DFT results

With r2SCAN+rVV10 with HSE06 band edges, we obtain for a film of Ag (111) on Sb₂O₃ (100) a Schottky barrier height for electrons of 1.05 eV.
With r2SCAN+rVV10 with HSE06 band edges, we obtain for cubic InP (111)B on a trigonal Ge₂Sb₂Te₅ (0001) substrate a hole barrier from InP into Ge₂Sb₂Te₅ of -0.13 eV and an electron barrier from Ge₂Sb₂Te₅ into InP of 0.92 eV.
Calculations on a X₁-La₂SiO₅ (10-1)/rhombohedral ZnTiO₃ (10-14) junction with r2SCAN+rVV10 yield a work of separation per unit area of 1.34 J m⁻², a smallest cross-interface atomic separation of 2.02 angstrom and an interface dipole potential step ΔV of -1.45 eV.
Calculations on a NiSi contact to InP (110) with r2SCAN with HSE06 band edges (remark: this method failed a lab check: a barrier's change between two contacts on one III–V crystal; this method failed a lab check: a barrier's change between two nitrides or other such compounds on Si or Ge) yield a Schottky barrier height for electrons of 0.24 eV and a Schottky barrier height for holes of 1.10 eV.
With r2SCAN+rVV10, we obtain for a film of Pd (001) on Nb₂O₅ (111) (remark: this method failed a lab check: a work of adhesion's change between two substrates) an interface separation energy of 1.13 J m⁻², a min(W_sep, 2γ_metal) of 1.13 J m⁻² and a wetting angle θ of 117 °.
Calculations on a trigonal BaMg₂Sb₂ (0001)/tetragonal InGaAs₂ (100) [zincblende (110)] junction with r2SCAN+rVV10 yield a work of separation per unit area of 0.76 J m⁻², a smallest cross-interface atomic separation of 2.56 angstrom and an interface dipole potential step ΔV of -0.81 eV.
Calculations on Ta on Ga2AsSb(110) with r2SCAN with HSE06 band edges (remark: this method failed a lab check: a barrier's change between two contacts on one III–V crystal; this method failed a lab check: a barrier's change between two nitrides or other such compounds on Si or Ge) yield a Schottky barrier height for electrons of 0.11 eV and a Schottky barrier height for holes of 0.31 eV.
With r2SCAN+rVV10 with HSE06 band edges, we obtain for trigonal HfSe₂ (0001) on a trigonal BaZnO₂ (10-10) substrate a hole barrier from HfSe₂ into BaZnO₂ of -0.03 eV and an electron barrier from BaZnO₂ into HfSe₂ of -3.01 eV.
With r2SCAN+rVV10, we obtain for F-43m GaSb(111)A on P63/mmc WS2(0001) a work of separation per unit area of 0.34 J m⁻², a smallest cross-interface atomic separation of 3.33 angstrom and an interface dipole potential step ΔV of -0.29 eV.
Calculations on Te in place of Si at the interface of NiSi(010) on Si(001) (1.69×10¹⁴ per cm²) with HSE06 (remark: a nearly equal site gives another shift; this method puts another site lower; a lone dopant may differ; an idealized interface; the same calculation in r2SCAN failed its lab check) yield a relative energy when substituting for Si in the bulk-like region of Si (main interface site = 0) of 1.16 eV, an E(Si site, 3rd atomic layer of Si) − E(main interface site) of 0.42 eV, an E(Si site, 2nd atomic layer of Si) − E(main interface site) of -0.06 eV and a site energy when replacing silicon in the interior of NiSi, with the main interface site taken as zero of 1.27 eV.
Calculations on rhombohedral Ge₄As₂Te₇ (0001) on a cubic PbS (111) substrate with r2SCAN+rVV10 with HSE06 band edges yield a hole barrier from Ge₄As₂Te₇ into PbS of -0.18 eV.
With r2SCAN with HSE06 band edges, we obtain for a HfMo₂ contact to InGaP₂ (110) (remark: this method failed its lab check) a Schottky barrier height for electrons of 0.78 eV and a Schottky barrier height for holes of 0.96 eV.
With r2SCAN+rVV10, we obtain for P-3m1 Ca(OH)2(0001) on Fm-3m Pd(111) (remark: this method missed its lab check) a film k-value (static, out-of-plane) of 4.31.
With r2SCAN with HSE06 band edges, we obtain for an YPd₃ contact to ZnS (110) (remark: this method failed its lab check) a Schottky barrier height for electrons of 1.56 eV and a Schottky barrier height for holes of 1.80 eV.
Calculations on Pm-3n Nb3Au(111) on R-3m Bi2Te3(0001) with r2SCAN+rVV10 (remark: this method failed a lab check: work of separation) yield a work of separation per unit area of 2.18 J m⁻².
With r2SCAN+rVV10 with HSE06 band edges, we obtain for hexagonal MoSe₂ (0001) on a trigonal BaMg₂Sb₂ (0001) substrate a hole barrier from MoSe₂ into BaMg₂Sb₂ of -0.94 eV and an electron barrier from BaMg₂Sb₂ into MoSe₂ of -0.71 eV.